Calculated properties

Ti2IrB2 (space group P4/mbm, no. 127)
functional: DFT (r2SCAN)
states at Fermi level with spin-orbit coupling: 0.43 per eV per atom
cohesive energy with spin-orbit coupling: 6.64 eV/atom

La2Cu15Al2 (space group R-3m, no. 166)
functional: DFT (r2SCAN)
reflectance (450 nm): 55 %
reflectance (550 nm): 61 %
reflectance (633 nm): 68 %
reflectance (650 nm): 70 %

La2RuCu (space group Amm2, no. 38)
functional: DFT (r2SCAN)
elastic constant (C11): 72.6 GPa
elastic constant (C12): 56.5 GPa
elastic constant (C13): 55.5 GPa
elastic constant (C22): 85.2 GPa
elastic constant (C23): 49.8 GPa
elastic constant (C33): 55.5 GPa

C8H20AuClN4O2 (space group C2/c)
functional: r2SCAN+rVV10
calculated least direct gap with spin-orbit coupling: 3.88 eV

Pd14PtZn (space group P4/mmm, no. 123)
functional: DFT (r2SCAN)
formation energy: -0.1 eV/atom

CuCrRuO6 (space group Cc)
functional: r2SCAN+U
electrons per atom (filled shells, Cu 3d): 9.2
band centre from the valence band top (filled shells, Cu 3d): -3.89 eV
electrons per atom (filled shells, Cr 3d): 3.9
band centre from the valence band top (filled shells, Cr 3d): -3.50 eV
electrons per atom (filled shells, Ru 4d): 5.5
band centre from the valence band top (filled shells, Ru 4d): -4.78 eV

Na2Tb2ZrSe6 (space group C2/m)
functional: r2SCAN+rVV10 shifted to the HSE06 gap
refractive index at 589 nm (perpendicular to the ab plane): 2.57
refractive index at 589 nm (along a): 2.93
refractive index at 589 nm (along b): 2.96

PuH2 (space group Fm-3m)
functional: DFT (r2SCAN)
mean Bader basin volume (Pu): 22.4 Å³
mean Bader basin volume (H): 7.8 Å³